Simulation summary

r²SCAN on HSE06 geometries run on monoclinic ZrO2 (P21/c), interstitial F next to interstitial H, charge +1, spin 1/2, about C1 symmetry, nucleus: Zr with 7 O at 2.07 to 2.24 Å, 2.19 Å from the atom with the most spin (remark: the isotropic part lacks core polarization; in a test radical the isotropic part was over 25% off the all-electron value) finished: ⁹¹Zr anisotropic hyperfine coupling constant b (A∥ = a + 2b) = 0.62 MHz
DLPNO-CCSD(T)/CBS//B3LYP-D4 plus ωB97M-V/SMD solvation run on F⁻-assisted hydrolysis of the Si–Si bond in the silicon cluster model Si(OH)3-SiH3 in aqueous solution, 1 M etchant, 3 more waters treated explicitly, associative channel, distinct from the lowest-lying path found (remark: this method missed its lab check) finished: Δ‡G at 25 °C (greatest increase from the reactants or any preceding local minimum) = 83.0 kJ mol⁻¹
r²SCAN+rVV10 run on β-Si3N4(0001) with 6.0 NH2 and 6.0 NH per nm², band of the N-H stretch of weakly hydrogen-bonded NH bonded to two Si (2 modes per cell) at the reacting site before the step N-H* + Si(nPr)Cl3 → N-Si(nPr)Cl2* + HCl, 1.5 nm² cell (remark: not checked against measurements) finished: per-cell infrared absorption intensity for light polarized normal to the surface = 22 km/mol
r²SCAN+rVV10 run on amorphous Al2O3 with 7.2 OH/nm², inhibitor layer of (diethylamino)trimethylsilane (bound by SiMe3(NEt2) + H* → SiC3H9* + C4H11N), surface cell area 1.11 nm², 0.9 molecules nm⁻² (remark: one patch of a glass that a learned potential made; the slab has a lower form; this layer may not form) finished: θ_vdW = 0.26, diameter of the largest opening between the molecules = 8.1 angstrom, mean height of the topmost atoms of the molecules above the surface = 3.9 angstrom
r²SCAN+rVV10 run on monoclinic As2Te3, Si_{i} center (remark: the guest may have taken a host atom's site) finished: Bader charge of the Si atom in charge state 0 = 0.82 e
HSE06 on r²SCAN+rVV10 geometries run on aluminum-doped tetragonal HfO2 (space group P42/nmc) with Al on 6.25% of its cation sites and compensating vacancies on 1.56% of its O sites, polar-phase (111) in-plane lattice, ε∥ = 0%, this phase in its lowest-energy epitaxial orientation, single quasirandom Hf30Al2O63 supercell (remark: the same calculation in r2SCAN+rVV10 missed its lab check; the tetragonal cell is distorted, and is tetragonal only on average) finished: ΔE relative to the polar Pca2_1 film = 15.4 meV per formula unit
r²SCAN run on Ga2O3 in the amorphous phase, O atom (bonded to 3 Ga; 2.57 Å from the defect) at an O vacancy (charge 0; the missing O was bonded to 3 Ga; nearest metals Ga at 1.2 Å, Ga at 1.9 Å, Ga at 2.5 Å, Ga at 3.3 Å and Ga at 3.4 Å) (remark: such values missed their lab check; a learned potential made the glass; includes a lasting rearrangement of the glass) finished: ¹⁷O quadrupole coupling C_Q (eQV_zz/h) = -5.99 MHz, asymmetry parameter of the nuclear quadrupole interaction = 0.88
transition-state theory on optB88-vdW//r²SCAN+rVV10 run on amorphous SiO2 with 4.1 OH/nm², reaction O-H* + Ru(acac)2(CO)2 → O-Ru(acac)(CO)2* + Hacac (Ru(acac)2(CO)2 = bis(acetylacetonato)dicarbonylruthenium) at a full inhibitor layer of acetic acid (bound by AcOH + OH* → C2H3O2* + H2O; 3.4 per nm²), less one molecule per cell,, surface cell area 1.45 nm², p = 10 Pa (remark: not checked against measurements; one patch of a glass that a learned potential made; the slab has a lower form; with estimated vibrations) finished: Arrhenius Ea of the reaction from the adsorbed state at 250 °C = 1.29 eV, base-10 logarithm of the unimolecular rate constant from the adsorbed state in s⁻¹ at 250 °C = -1.1, log10 of the backward rate constant (s⁻¹) at 250 °C = 6.7, Arrhenius-form activation energy for release of the gaseous product from the surface at 250 °C = 1.01 eV, log10[k_des(product) (s⁻¹)] at 250 °C = 9.2, log10 of the reaction probability at 250 °C = -8.5
HSE run on water interstitial (H2O or 2 OH) in amorphous In-Ga-Zn oxide of atomic ratio In:Ga:Zn = 1:1:2, at a site beside a void where it rests at charge 0 as two hydroxyls, with O bonded to Ga at 1.91 Å, In at 2.13 Å, and O bonded to Zn at 1.98 Å, In at 2.21 Å, Fermi level at the conduction band minimum, against water vapour (remark: a learned potential made the glass; not checked against measurements, and a related check on crystals missed; without dispersion; one site in one model; includes a lasting rearrangement of the glass) finished: energy of formation for charge state 0 = -1.07 eV
r²SCAN run on a-Ga-Zn-O (cation ratio Ga:Zn = 1:1), O atom (bonded to 3 Zn; 2.93 Å from the defect) at an O vacancy holding one H (charge +1; as H on metal; the missing O was bonded to 1 Ga and 3 Zn; nearest metals Zn at 1.7 Å, Zn at 1.8 Å, Zn at 2.6 Å, Ga at 3.2 Å and Ga at 3.2 Å) (remark: such values missed their lab check; a learned potential made the glass; includes a lasting rearrangement of the glass) finished: ¹⁷O quadrupole coupling C_Q (eQV_zz/h) = 4.53 MHz, asymmetry parameter of the nuclear quadrupole interaction = 0.38
LAK on r²SCAN geometries run on a-Ga-Zn-O (cation ratio Ga:Zn = 1:5), Zn atom (neighbours O at 1.90, 1.99 and 2.06 Å; nearest metal Zn at 2.73 Å; 1.7 Å from the defect) with the most spin in its sphere at an O vacancy (charge +1; the missing O was bonded to 1 Ga and 2 Zn; nearest metals Zn at 1.7 Å, Zn at 1.8 Å, Ga at 2.5 Å, Zn at 2.7 Å and Zn at 2.8 Å) (remark: not checked against measurements; a learned potential made the glass; the isotropic part lacks core polarization; this form is never the stable one in HSE06) finished: isotropic part of the ⁶⁷Zn hyperfine interaction = 327 MHz, smallest-magnitude principal component of the zinc-67 hyperfine interaction = 313 MHz, principal ⁶⁷Zn hyperfine coupling constant of intermediate magnitude = 316 MHz, largest-magnitude ⁶⁷Zn A-tensor principal component = 351 MHz
PBE0-D3(BJ) run on gas-phase reaction BF3(NMe3) → BF3 + NMe3 finished: length of the B-N bond to the dissociating ligand before dissociation = 1.667 angstrom, total Wiberg-Mayer bond order to the leaving ligand = 0.60, relaxed force constant of the bond that breaks = 165 N/m, sum of Bader atomic charges over the leaving ligand in the reactant = 0.12 e, vertical electronic dissociation energy (unrelaxed fragments) = 249 kJ mol⁻¹
scalar-relativistic LDA run on neutral Be atom interacting with a neutral Rh atom in vacuum, lowest state found, impact parameter b = 0, vs. Ecm (remark: not checked against measurements) finished: r_min at 1 eV = 1.358 angstrom, r_min at 3 eV = 1.294 angstrom, r_min at 10 eV = 1.145 angstrom, r_min at 30 eV = 0.964 angstrom, r_min at 100 eV = 0.746 angstrom, r_min at 300 eV = 0.542 angstrom
ωB97M-V/SMD//B3LYP-D4 run on Si(OH)F2-H + HO2⁻ reaction (Si–H oxidation in water), multistep oxidation in 1 M etchant with 3 extra explicit solvent waters (remark: this method missed its lab check) finished: electronic energy ΔE of the prereaction complex referenced to the free reactants = -89.6 kJ mol⁻¹, electronic energy of the adduct intermediate relative to the separated reactants = -107.2 kJ mol⁻¹, electronic energy of the post-reaction complex with respect to the separated reactants = -571.4 kJ mol⁻¹
transition-state theory on ωB97M-V//r²SCAN+rVV10 run on amorphous HfO2 with 6.7 OH/nm², reaction [C2H3O2]* + Hf(NEtMe)4 → NEtMe* + [C2H3O2]Hf(NEtMe)3* (Hf(NEtMe)4 = tetrakis(ethylmethylamido)hafnium) at a full inhibitor layer of acetic acid (bound by AcOH + OH* → C2H3O2* + H2O; 6.7 per nm²), less one molecule per cell,, surface cell area 1.19 nm², p = 10 Pa (remark: not checked against measurements; an unconfirmed saddle; crowded by its periodic images; one patch of a glass that a learned potential made; with estimated vibrations) finished: base-10 logarithm of the unimolecular rate constant from the adsorbed state in s⁻¹ at 250 °C = -5.0
r²SCAN run on fluorine incorporated in place of oxygen in an amorphous oxide of In, Ga and Zn in the atomic ratio 2:3:1, at an O site with original In–O bond lengths of 2.05, 2.08 and 2.11 Å (remark: a learned potential made the glass; not checked against measurements; one site in one model; the ion has left its site, so it's more like an interstitial near a neutral vacancy) finished: transition level (+/-) below Ec = -1.10 eV
r²SCAN+rVV10 run on WSe2/MoSe2/WSe2 trilayer with AbA CaC AbA stacking, stacking order: bottom → top, anions: uppercase, in-plane lattices: strained to match (remark: not checked against measurements) finished: VBM at Γ relative to the vacuum level above = -5.222 eV, layer 1 contribution to the VBM (layers counted from the bottom) = 25 %, layer 2 contribution to the VBM (layers counted from the bottom) = 49 %, layer 3 contribution to the VBM (layers counted from the bottom) = 25 %, E_CBM at K w.r.t. the vacuum above the top surface = -4.017 eV, layer-projected weight of the conduction band minimum (CBM) on layer 1 from the bottom = 0.00 %
LAK on r²SCAN geometries run on amorphous In-Ga-Zn oxide (In:Ga:Zn = 2:2:1), In atom (with a share of the trapped electrons; neighbours O at 2.15, 2.21, 2.23, 2.24 and 2.30 Å; nearest metal In at 2.90 Å; 4.12 Å from the defect) at interstitial H (charge -1; as a hydroxyl; nearest metals In at 2.6 Å, In at 2.6 Å, In at 2.7 Å, Ga at 2.8 Å and In at 2.8 Å) (remark: such values missed their lab check, which had only other elements; a learned potential made the glass; it may ionize in a larger cell; metals trap two of the electrons, and in HSE06 such forms are almost never as stable as charge +1) finished: QCC C_Q for In-115 = 106 MHz, asymmetry parameter of the nuclear quadrupole interaction = 0.66
harmonic transition-state theory on optB88-vdW//rev-vdW-DF2 run on the reaction SiH2* → SiH* + H* on Co/Si-terminated CoSi(100) (remark: the same calculation in rev-vdW-DF2 missed its lab check on barriers) finished: log10(kf/s⁻¹) at 200 °C = 11.4, log10(kf/s⁻¹) at 300 °C = 11.8, log10(kf/s⁻¹) at 400 °C = 12.0, base-10 logarithm of the per-site reverse rate constant in s⁻¹ at 300 °C and unit coverages = 13.1
ωB97M-V without VV10//ωB97X-D3(BJ) run on gaseous HfMeF, name: fluoro(methyl)hafnium (remark: not checked against measurements; the spin-orbit correction may lower a closed shell slightly too much) finished: orientationally averaged static electronic polarizability = 12.8 Å3
RPBE//rev-vdW-DF2 run on elementary step cyclo[C(CH2)CCHCHCH]* → cyclo[C(CH2)CCCHCH]* + H* on ScSi(010) (Sc/Si termination, lattice parameters c < a < b) finished: intrinsic activation energy of the surface step, from the adsorbed reactant = 1.66 eV
RPBE//rev-vdW-DF2 run on MoI3–MoSi2(110) adsorption system (tetragonal substrate, molybdenum/silicon surface termination) (remark: the same calculation in rev-vdW-DF2 missed its lab check on binding energies) finished: adsorption free energy in the harmonic approximation at 200 °C and 10 Pa = -2.32 eV, adsorption free energy in the harmonic approximation at 300 °C and 10 Pa = -2.02 eV, adsorption free energy in the harmonic approximation at 400 °C and 10 Pa = -1.72 eV
transition-state theory on r²SCAN+rVV10 run on bare Ru(0001), reaction nPrCOOH → C4H7O2* + H* (by C-H scission; nPrCOOH = butanoic acid), 1.01 nm² cell, gas at 10 Pa (remark: this method missed its lab check on sticking probabilities) finished: Arrhenius Ea of the reaction from the adsorbed state at 250 °C = 0.09 eV, log10 of the prefactor of the reaction from the adsorbed state in s⁻¹ at 250 °C = 12.0, base-10 logarithm of the unimolecular rate constant from the adsorbed state in s⁻¹ at 250 °C = 11.2, log10 of the backward rate constant (s⁻¹) at 250 °C = 5.1, log10 of the reaction probability at 250 °C = 0.0
rev-vdW-DF2//r²SCAN+rVV10 run on (111)-oriented platinum with a clean surface, etch step CH3Cl(g) → CH3 (on 1 Pt) + Cl (on 3 Pt) (CH3Cl breaking its C-Cl bond), A = 1.07 nm² per surface cell (remark: not checked against measurements; its electronic state is in doubt) finished: adsorption energy of the reactant in the initial state, negative when bound = -0.47 eV, reaction energy from the separated reactants to the product = -1.15 eV
ωB97M-V//ωB97X-D3(BJ) run on gaseous [LiBr]2, name: lithium bromide dimer finished: ΔE for cation relaxation from the neutral equilibrium structure = -1.06 eV, anion energy at the rearranged equilibrium geometry minus that at the neutral geometry = -0.04 eV
HSE run on Si2N2O (#36), V_{Si} center, charge -1, spin 1/2, about C1 symmetry, nucleus: O with 2 Si at 1.63 to 1.81 Å, 3.05 Å from the atom with the most spin (remark: this charge is never the stable one) finished: a_iso(¹⁷O) = -6.59 MHz, anisotropic ¹⁷O hyperfine coupling constant b (A∥ = a + 2b) = -2.12 MHz, ¹⁷O quadrupole coupling constant = -6.17 MHz, nuclear quadrupole coupling asymmetry η = 0.47, Voronoi spin population of the atom = 0.012 electrons, atomic s spin population ρs (PAW sphere) = 0.001 electrons
HSE06 ΔSCF on r²SCAN geometries run on amorphous indium gallium zinc oxide with an atomic ratio of In:Ga:Zn = 3:1:2, O atom (neighbours Zn at 1.83 Å (which has 3 O), Ga at 1.93 Å (5 O), In at 2.07 Å (5 O); 2.55 Å from the defect) at interstitial H (charge -1; as H on metal; nearest metals Zn at 1.7 Å, Ga at 1.8 Å, In at 2.6 Å, Ga at 3.2 Å and Zn at 3.2 Å) (remark: not checked against measurements; a learned potential made the glass; usually not the lowest form at this charge; without the cell's charged background, about 0.2 eV higher per unit of positive charge) finished: ΔBE(O 1s) relative to the O mean in the defect-free film = -0.70 eV
r²SCAN + transition-state theory run on interstitial H in amorphous In-Ga-Zn oxide (In:Ga:Zn = 1:3:6), 154-atom sample no. 3 (remark: a learned potential made the glass; the activation energy is too high, to judge by measurements) finished: log10 D (cm²/s) at 100 °C, q = +1 = -16.8, log10 D (cm²/s) at 200 °C, q = +1 = -13.7, log10 D (cm²/s) at 300 °C, q = +1 = -11.7, log10 D (cm²/s) at 400 °C, q = +1 = -10.3
HSE06 ΔSCF run on Si(001)/SiO2/HfO2 stack, Si atom (bonded to 1 O at 1.64 Å and 3 Si at 2.38 to 2.47 Å; 1.3 Å from the defect's centre; 0.2 Å into the Si from the Si/SiO2 interface at the channel's lower face) at an O vacancy (charge 0; 0.9 Å into the amorphous SiO2 from the Si/SiO2 interface at the channel's lower face) in a stack (remark: atoms' shifts narrowly missed their lab check; one small model of the interface; the frozen core made Si's shifts 12% too large in test molecules) finished: Si 2p binding energy shift with respect to the same atom without the defect = -0.48 eV
r²SCAN run on h-BN-like AlN with 16.7% La substitution on the cation sublattice, layers constrained to be planar, epitaxial constraint: wurtzite-phase (0001), biaxial strain 0%, single quasirandom configuration, Al40La8N48 (remark: not checked against measurements) finished: film energy relative to the wurtzite-type film = 428.3 meV per formula unit
r²SCAN+rVV10 with PBEsol's Born charges and ε∞ run on Al-doped rutile TiO2 with 2 Al replacing Ti and 1 O vacancy per 8 formula units, most stable of the arrangements considered, (101) epilayer, -1% equibiaxial strain, symmetry P1, directions of the ideal rutile lattice, one domain at 0 K, strain held constant (remark: this method missed its lab check; undoped rutile TiO2 comes out much too soft) finished: large-signal out-of-plane permittivity over ±1 MV/cm = 57.3, polarisation response to a 1 MV/cm field normal to the film, in the less polarisable sense = 4.88 μC cm⁻², electrostatic energy density stored at 1 MV/cm in the dielectrically stiffer direction along the film normal = 2.40 J/cm³
LAK on r²SCAN geometries run on amorphous InGaZnO4 of low density (4.75 g/cm³), H atom (neighbours Zn at 1.68 Å (which has 3 O), Ga at 1.95 Å (4 O); nearest O at 2.62 and 2.69 Å) at interstitial H (charge 0; as H on metal; nearest metals Zn at 1.7 Å, Ga at 2.0 Å, Zn at 3.3 Å, Zn at 3.7 Å and In at 3.7 Å) (remark: a learned potential made the glass; the structure isn't a minimum in HSE06; this form is never the stable one in HSE06) finished: s contribution to the local spin moment in the PAW sphere = 0.128 electrons